Simulation summary

| compound | system | method | remark | molecular ΔE_ads (negative for binding) [eV] |
|---|---|---|---|---|
| clean Ru(0001) | H2O adsorbed on a full inhibitor layer of octylphosphonic acid (bound by OctPO3H2 → PC8H18O3* + ½ H2; 5.7 per nm²), cell footprint 1.57 nm² | RPBE//r²SCAN+rVV10 | r2SCAN+rVV10 missed its lab check on layers' densities and losses; includes a rearrangement of the surface | -1.66 |
| clean Mo(110) | H2 adsorbed on a full inhibitor layer of (diethylamino)trimethylsilane (bound by SiMe3(NEt2) → C4H10N* + SiC3H9*; 1.3 per nm²), cell footprint 1.54 nm² | RPBE//r²SCAN+rVV10 | r2SCAN+rVV10 missed its lab check on layers' densities and losses | 0.18 |